Computed values

- tungsten disulfide, sheet, bilayer, 180° twist, S above a hollow site: HSE valence band maximum below the vacuum level 5.81 eV
- MoSe2, sheet, two layers, turned 180°, Se over a hollow: PBE+D2 valence band maximum below the vacuum level 5.08 eV
- WSeTe, sheet, two monolayers in the same orientation, tellurium above tungsten: r²SCAN (remark: doubtful) valence band maximum below the vacuum level 5.45 eV
- tin disulfide, sheet, two stacked monolayers, same orientation, sulfur above deeper-lying sulfur: LDA valence band maximum below the vacuum level 6.89 eV